r2SCAN+rVV10 run on T-phase (P42/nmc) HfO₂ (112) film with 6 layers of metal ions and vacuum on both sides, pristine surface, fixed symmetry, indexed using lattice parameters 3.6, 3.6 and 5.2 Å (remark: not checked against measurements; keeps its phase only while its symmetry is held) finished: average nearest-neighbour bond length in cation plane 1 counted inwards from the surface (mean of upper and lower faces) = 2.078 Å, average nearest-neighbour bond length in cation plane 2 counted inwards from the surface (mean of upper and lower faces) = 2.151 Å, average nearest-neighbour bond length in cation plane 3 counted inwards from the surface (mean of upper and lower faces) = 2.146 Å